DFT results

PBE0-1/3 gives Cs2LiAlCl6 [Fm-3m, No. 225] (under 0.5 GPa) a calculated smallest valence-to-conduction band gap at the same k-point of 6.843 eV.